Computed values

- Rb₂LiRhH₆ (space group P3̄m1), (112̄0) face, 11.8 Å slab: PET-OMat-S (machine-learned potential) surface energy per unit area 0.29 J/m^2
- LaAu4 (space group I4/mmm), (001) surface, 9.7 Å film: TM (remark: doubtful: it includes the strain energy of another functional's geometry) surface energy per unit area 1.06 J/m^2
- CaMgS₂ (space group Cmcm), (001) face, 8.2 Å slab: r²SCAN surface energy per unit area 0.37 J/m^2
- MgRh4Ge6 (space group I-42m), (001) surface, 9.0 Å film: HSE (remark: doubtful: it includes the strain energy of another functional's geometry) surface energy per unit area 1.46 J/m^2
- Pb2Sn2S3Te (space group P-1), (100) surface, 6.9 Å film: r2SCAN+rVV10 (remark: doubtful: the cells may differ in a second way, such as a distortion that only some of them made, so their differences needn't come from the stated change) surface energy per unit area 0.68 J/m^2
- VNiGe (space group P2₁/m), (010) face, 10.1 Å slab: r2SCAN+rVV10 surface energy per unit area 2.40 J/m^2
- D019 MoIr₃, (101̄0) face, 9.5 Å slab: r²SCAN surface energy per unit area 3.01 J/m^2
- Pt₂Au (space group I4/mmm), (110) face, 7.9 Å slab: EAM (force field) surface energy per unit area 1.06 J/m^2
- TiMo₃ (space group Cmmm), (010) face, 4.5 Å slab: GGA-PBEsol surface energy per unit area 2.83 J/m^2
- Fe4ZnGa (space group C2/m), (010) surface, 4.0 Å film: HSE (remark: doubtful: it includes the strain energy of another functional's geometry) surface energy per unit area 1.54 J/m^2
- Ta2Si (space group I4/mcm), (100) surface, 12.3 Å film: r²SCAN surface energy per unit area 3.42 J/m^2
- YMnC₂ (space group P6₃/mmc), (112̄0) face, 6.7 Å slab: GGA-PBEsol surface energy per unit area 1.87 J/m^2